Computed values

Crystal	Symmetry	Case	Method	Copper interstitial migration energy along the most favorable pathway (machine-learning potential) [eV]
Ti3Sr2O8	C2/m, #12	ion: Cu, by: interstitial, directions: 1	a learned potential (on structures that it relaxed and DFT didn't)	0.787
Mn2V3O8	C2/m	ion: Cu, by: interstitial, directions: 1	a learned potential (on structures that it relaxed and DFT didn't)	0.164
monoclinic gallium oxide	-	ion: Cu, by: interstitial, directions: 1	a learned potential (on structures that it relaxed and DFT didn't)	0.151
Al2ZnGeN4	Pmn21, #31	ion: Cu, by: interstitial, directions: 1	a learned potential (on structures that it relaxed and DFT didn't)	0.48
manganese orthosilicate	Pnma, #62	ion: Cu, by: interstitial, directions: 1	a learned potential (on structures that it relaxed and DFT didn't)	0.935
dolomite-type MnSnB2O6	-	ion: Cu, by: interstitial, directions: 1	a learned potential (on structures that it relaxed and DFT didn't)	0.161
AlSc3O6	R-3, #148	ion: Cu, by: interstitial, directions: 1	a learned potential (on structures that it relaxed and DFT didn't)	1.406
Zr4N	Cmce, #64	ion: Cu, by: interstitial, directions: 1	a learned potential (on structures that it relaxed and DFT didn't)	0.28
orthorhombic yttrium orthoferrite	-	ion: Cu, by: interstitial, directions: 1	a learned potential (on structures that it relaxed and DFT didn't)	0.565
VCdO3Cl	Pnma, #62	ion: Cu, by: interstitial, directions: 1	a learned potential (on structures that it relaxed and DFT didn't)	0.163
spinel MnFe2O4	Fd-3m	ion: Cu, by: interstitial, directions: 1	a learned potential (on structures that it relaxed and DFT didn't)	0.171
Tb2Sn2O7	Fd-3m	ion: Cu, by: interstitial, directions: 1	a learned potential (on structures that it relaxed and DFT didn't)	1.578
SnGe2O6	C2	ion: Cu, by: interstitial, directions: 1	a learned potential (on structures that it relaxed and DFT didn't)	0.27
double perovskite MoMgBa2O6	-	ion: Cu, by: interstitial, directions: 1	a learned potential (on structures that it relaxed and DFT didn't)	0.383